Hf2Nb3C5 (space group C2/m), W substituting for Nb (site 2 of 2), 1 in 9; PBEsol; substitution energy E_sub 1.41 eV
tetragonal hafnium germanate (space group #125), neutral Ge vacancy, 48-site supercell, all Δμ = 0 relative to the elemental phases; r2SCAN; formation energy E_f 11.89 eV
orthorhombic IrPTe (space group #31), (010) surface, film thickness 4.9 Å; PBEsol (remark: doubtful); work function φ 4.84 eV
cubic V6RhGa (space group #200), substitutional Au on the Rh site, 1-in-4 replacement; HSEsol; electronic density of states near the Fermi level (within about 0.4 eV) 0.721 states/eV per atom
monoclinic Ta5Pt (space group #12), (100) surface, film thickness 14.4 Å; r2SCAN+SOC; work function φ 4.13 eV
rhombohedral Cu7Al6 (space group #166); SOGGA; electronic density of states near the Fermi level (within about 0.4 eV) 0.289 states/eV per atom
orthorhombic WMoRu5Co (space group #38), neutral W-on-Co antisite, supercell size: 32 atoms; r2SCAN+rVV10; electronic density of states near the Fermi level (within about 0.4 eV) 0.861 states/eV per atom
tetragonal MgZn5O6 (space group #115), neutral H interstitial, supercell size: 48 atoms; HSE06; theoretical largest energy gap near the Fermi level 2.403 eV; theoretical energy gap between occupied and unoccupied states 0.000 eV
rhombohedral In3GaO6 (space group #148), substitutional Mg on the Ga site (site 1 of 2), 1-in-4 replacement; PET-OMat-S (machine-learned potential); substitution energy E_sub -0.53 eV
tetragonal MgMo4Ir5 (space group #123), (110) surface, film thickness 7.8 Å; r2SCAN; mean NN distance 2.625 angstrom; z_max − z_min of the slab's atomic positions 6.832 angstrom; shortest interatomic distance d_min 2.574 angstrom
monoclinic Pd2NiGe4 (space group #12); PBEsol; volume 16.2 Å3/atom
Cu3Au-type MnPt3, substitutional Fe on the Mn site, 1-in-8 replacement; HSE12s; electron spin polarization in an energy window around EF 7.15 %; total spin magnetic moment of the cell 43.1 μB; maximum spin magnetic moment on a single atom 4.429 μB
body-centered tetragonal tin (space group #139), (101) surface, film thickness 10.3 Å; r2SCAN+SOC; work function φ 4.25 eV; vs lab value: Sn (phase not stated): work function 4.42 eV (polycrystal, not well substantiated, contact potential difference)
α-NbPd3, substitutional Ta on the Nb site, 1-in-9 replacement; r2SCAN; electronic density of states near the Fermi level (within about 0.4 eV) 0.465 states/eV per atom
BaAlSnH, film, in (11-20) orientation,, about 11 Å thick, orientation given in the ordered crystal's axes, with fluorine in place of the outermost hydrogen; PBEsol; theoretical band gap Eg 0.41 eV
tetragonal YZn2Ga2 (space group #129); r2SCAN; lattice parameter a 4.086 angstrom; cell length c 10.72 angstrom; ρ 6.662 g/cc; mean NN distance 2.590 angstrom; shortest interatomic distance d_min 2.386 angstrom